Simulation summary

HSE predicts that KLiCdTe$_{2}$ in P3m1, no. 156 has a theoretical energy gap of 1.7 eV.
HSE gives TiTaAl4 in Amm2 a theoretical energy gap of 0.0 eV.